First-principles data

formula	system	method	remark	switching barrier [meV per 8-atom cell]
NbOI2-type monolayer NbOI2	at +4% strain along the metal-oxygen chain axis with the other axis held, uniform polarization reversal at fixed lattice	HSE06 on r²SCAN+rVV10 geometries	not checked against measurements; not at this method's own saddle	247.11